Q: What does HSE06 give for trigonal CsZnInF<sub>6</sub> in P312?
A: The electron band mass is 0.59 m_e.

Task: estimate the HSE06+D3(BJ) result for monoclinic W<sub>3</sub>MoS<sub>4</sub>O<sub>4</sub> in Pm.
Answer: calculated E<sub>g</sub> 1.26 eV

Task: estimate the r2SCAN result for In4Ga2As3Sb3 in P3m1.
Answer: minimum optical phonon frequency ω<sub>min</sub> at the Γ point (imaginary modes negative) 25.66 cm^-1

Q: What does PBEsol give for AgCu2Al2 in P3m1?
A: The E<sub>form</sub> is -0.14 eV per atom.

Task: estimate the r2SCAN result for A15 V<sub>3</sub>Au.
Answer: minimum optical phonon frequency ω<sub>min</sub> at the Γ point (imaginary modes negative) 86.29 cm^-1

Task: estimate the r2SCAN+rVV10 result for Lu2TaBiO8 in C2.
Answer: E<sub>form</sub> -2.92 eV per atom

Task: estimate the PBEsol result for monoclinic Tl<sub>4</sub>Pt<sub>2</sub>S<sub>2</sub>TeSe in Cm.
Answer: E<sub>form</sub> -0.31 eV per atom

Task: estimate the SG4 result for YAlSi2O7 in C2.
Answer: hole effective mass (harmonic mean over directions) 2.482 m_e

Q: What does MS1 give for NiSbAs in Pmn21?
A: The average volume per atom is 18.2 Å^3/atom.

Task: estimate the PBEsol result for rhombohedral Ba<sub>2</sub>LuBiO<sub>6</sub> in R-3.
Answer: mean electronic dielectric constant ε<sub>∞</sub> 5.218, n<sub>∞</sub> (orientational average) 2.284 and linear birefringence (e-ray index minus o-ray index) -0.019

Task: estimate the AM05 result for rhombohedral La<sub>2</sub>CoGa in R3m (remark: doubtful: the average over energy may be far from the value at the Fermi level itself, and can even change the other way).
Answer: electronic density of states near the Fermi level (within about 0.2 eV) 0.927 states/eV per atom

Q: What does r2SCAN give for hexagonal SrCo<sub>2</sub>Al<sub>3</sub> in P6/mmm?
A: The E<sub>form</sub> is -0.17 eV per atom.

Q: What does mBJ give for BeZn5O6 in P31m?
A: The hole effective mass (harmonic mean over directions) is 1.264 m_e.

Q: What does HSE06 give for tetragonal GaNbO<sub>4</sub> (gallium niobate) in I-4 (uniaxial strain ∥ [110]: +1%)?
A: The calculated minimum direct energy gap is 6.557 eV.

Task: estimate the HSE06 result for ilmenite-type calcium metaplumbate in R-3.
Answer: calculated E<sub>g</sub> 2.95 eV

Task: estimate the SevenNet-0 (machine-learned potential) result for rhombohedral SrAu<sub>2</sub>In in R-3m.
Answer: elastic stiffness constant C<sub>44</sub> 15.10 GPa, ν<sub>VRH</sub> 0.366, speed of sound (longitudinal, polycrystalline) 2.701 km s⁻¹, polycrystalline transverse sound velocity 1.242 km s⁻¹ and Debye temperature from elastic wave velocities 140.2 K